1. MoWSeSTe2 [P3m1, no. 156], neutral W-on-Te antisite defect (W_Te) (site 1 of 4), 36 atoms per supercell, pure elements as reference: SevenNet-l3i5 (machine-learned potential) (remark: doubtful: it includes the strain energy of another functional's geometry) E_form 3.51 eV